Computed values

Compound & System & Method & Remark & A$_{iso}$(C-13) at the site of maximum spin density, q = -1 [MHz] \\
\hline
interstitial C near the interface of SiO2 on the polar faces of 4H-SiC (model 3) & 3.6 Å into the 4H-SiC from interface 2, the C face, (000-1), of 4H-SiC against SiO2, bonded to 1 C + 3 Si at charge +2, bonded to 1 C + 3 Si at charge -2 & HSE06 & one site in one model; its depth differs with its charge; this method missed its lab check & 66.4 \\